Simulation summary

We ran HSE06 on monoclinic Pd1 Sb1 Si1 (P21/c) and found that its calculated band gap Eg is 0.00 eV.